1. platinum antimonide PtSb₂ in Fm-3m: r2SCAN density of states within about 0.2 eV of the Fermi energy 0.316 states/eV per atom, direction-averaged Drude plasma frequency 4.882 eV, mean ρ0 × λ over crystal directions 18.45 10⁻¹⁶ Ω m²
2. barium germanide BaGe₂ in P-3m1: rev-vdW-DF2 density of states within about 0.2 eV of the Fermi energy 0.120 states/eV per atom
3. In4N2PAs in P3m1: WC density of states within about 0.2 eV of the Fermi energy 0.111 states/eV per atom
4. ZnZr2Sn in I4/mmm: LDA density of states within about 0.2 eV of the Fermi energy 0.625 states/eV per atom, Fermi velocity averaged over the Fermi surface 4.453 10⁵ m/s
5. La-Al-Ga compound La₄AlGa₃ in Cm, (001) biaxial strain, ε = +1%: vdW-DF3-opt1 density of states within about 0.2 eV of the Fermi energy 1.096 states/eV per atom
6. ruthenium oxide Ru₂O₅ in C2/m: TM density of states within about 0.2 eV of the Fermi energy 0.406 states/eV per atom
7. Zr-Cu-Ga compound ZrCu₂Ga in P4/mmm: HSE06 density of states within about 0.2 eV of the Fermi energy 0.652 states/eV per atom, Fermi velocity averaged over the Fermi surface 4.442 10⁵ m/s
8. Mg-Pt-Au compound Mg₃Pt₂Au in P4/mmm, (110) biaxial strain, ε = +1.5%: SCAN density of states within about 0.2 eV of the Fermi energy 0.227 states/eV per atom
9. hafnium sulfide Hf₂S in P6₃/mmc, (10-10) biaxial strain, ε = +1.2%: r2SCAN (remark: doubtful) density of states within about 0.2 eV of the Fermi energy 0.458 states/eV per atom
10. yttrium gallium hydride YGaH₆ in R-3m, (0001) biaxial strain, ε = +1%: r2SCAN density of states within about 0.2 eV of the Fermi energy 0.066 states/eV per atom, strain-induced change in total energy 0.921 meV atom⁻¹, mean in-plane stress σ∥ (positive = tensile) 1.690 GPa
11. Ba-Pt-Zn compound Ba₂Pt₂Zn in R-3m, using the Ba₂Rh₂Zn cell parameters: r2SCAN density of states within about 0.2 eV of the Fermi energy 0.479 states/eV per atom
12. Mg-Ru-Ga compound MgRuGa in Cmcm: r2SCAN-L density of states within about 0.2 eV of the Fermi energy 0.444 states/eV per atom
13. LaCo₂BGe in I4mm: r2SCAN density of states within about 0.2 eV of the Fermi energy 0.532 states/eV per atom, direction-averaged Drude plasma frequency 3.259 eV, in-plane Drude plasma frequency 2.628 eV, Drude ħω_p (c-axis component) 4.248 eV, mean ρ0 × λ over crystal directions 16.46 10⁻¹⁶ Ω m², basal-plane ρλ 24.14 10⁻¹⁶ Ω m²
14. Ta3Cr in Immm: r2SCAN density of states within about 0.2 eV of the Fermi energy 0.918 states/eV per atom, Fermi velocity averaged over the Fermi surface 4.371 10⁵ m/s
15. Ti-Cu-In compound Ti₂CuIn in P4/mmm: PBEsol density of states within about 0.2 eV of the Fermi energy 1.226 states/eV per atom, Fermi velocity averaged over the Fermi surface 2.884 10⁵ m/s, spin polarization ratio near the Fermi energy -3.95 %
16. ZrRuRhGa in F-43m, +3.38% shear strain between [110] and [001]: HSEsol density of states within about 0.2 eV of the Fermi energy 0.037 states/eV per atom, strain-induced change in total energy 6.488 meV atom⁻¹, tangential stress 4.110 GPa
17. La-Ag-In compound La₂AgIn₃ in P3m1, under 4.5 GPa: HISS density of states within about 0.2 eV of the Fermi energy 0.124 states/eV per atom
18. Sc-Pd-Ag compound ScPdAg in Cmcm: r2SCAN+SOC density of states within about 0.2 eV of the Fermi energy 0.463 states/eV per atom
19. Ag-Al compound AgAl₄ in R-3m, ε_[11-20] = -2%, uniaxial: r2SCAN density of states within about 0.2 eV of the Fermi energy 0.298 states/eV per atom, strain-induced change in total energy 1.878 meV atom⁻¹, uniaxial tensile stress (negative in compression) -1.979 GPa
20. Nb5Mn in Cmmm: r2SCAN-L density of states within about 0.2 eV of the Fermi energy 1.025 states/eV per atom
21. Sr-Ag-Ni-Zn compound SrAgNiZn in R3m, using the SrIrNiZn cell parameters: HSE06 density of states within about 0.2 eV of the Fermi energy 0.344 states/eV per atom, Fermi velocity averaged over the Fermi surface 6.637 10⁵ m/s
22. Au-In-Sn-Bi compound Au₃InSnBi in R3: PBEsol density of states within about 0.2 eV of the Fermi energy 0.419 states/eV per atom
23. Mg-Zn-Sn compound Mg₃Zn₂Sn in P4/mmm: optB86b-vdW density of states within about 0.2 eV of the Fermi energy 0.375 states/eV per atom
24. Ti2ZrS4Se2 in P3m1, -0.5% biaxial strain in the (0001) plane: LDA density of states within about 0.2 eV of the Fermi energy 0.259 states/eV per atom, strain-induced change in total energy 0.576 meV atom⁻¹, mean in-plane stress σ∥ (positive = tensile) -0.757 GPa
25. AgSbS in Pmn2₁: r2SCAN density of states within about 0.2 eV of the Fermi energy 0.302 states/eV per atom, Voigt–Reuss–Hill shear modulus 14.62 GPa, Hill-averaged Young's modulus 40.33 GPa, Poisson's ratio νH in the Hill approximation 0.379, polycrystalline P-wave velocity 3.482 km/s, transverse sound velocity vt of the polycrystalline aggregate 1.538 km/s
26. Ca-La-In compound CaLaIn₄ in Imm2, -3% strain along the [100] axis, no transverse cell relaxation: HSE06 density of states within about 0.2 eV of the Fermi energy 0.428 states/eV per atom, strain-induced change in total energy 7.813 meV atom⁻¹, uniaxial tensile stress (negative in compression) -3.121 GPa
27. TaPt₂S₃Se₃ in P3m1, ε_[1-100] = -0.8%, uniaxial: rVV10 density of states within about 0.2 eV of the Fermi energy 0.277 states/eV per atom, strain-induced change in total energy 0.469 meV atom⁻¹, uniaxial tensile stress (negative in compression) -0.914 GPa
28. Ta-Pd-Ni compound TaPd₂Ni in P4/mmm, (001) biaxial strain, ε = -3.6%: WC density of states within about 0.2 eV of the Fermi energy 1.765 states/eV per atom, Fermi velocity averaged over the Fermi surface 1.670 10⁵ m/s, maximum local spin moment 0.000 μ_B, spin polarization ratio near the Fermi energy 16.08 %
29. Pt-Cu-Au compound Pt₂CuAu in I4/mmm, using the Pt₂CuZn cell parameters: r2SCAN+SOC density of states within about 0.2 eV of the Fermi energy 0.830 states/eV per atom, Fermi velocity averaged over the Fermi surface 3.408 10⁵ m/s
30. cadmium boride Cd₂B in P-3m1: HSE06 density of states within about 0.2 eV of the Fermi energy 0.210 states/eV per atom
31. titanium carbide Ti₃C in Cmcm: HSE12s density of states within about 0.2 eV of the Fermi energy 0.608 states/eV per atom
32. Sc3NiZn2 in P4/mmm: PBEsol+SOC density of states within about 0.2 eV of the Fermi energy 0.790 states/eV per atom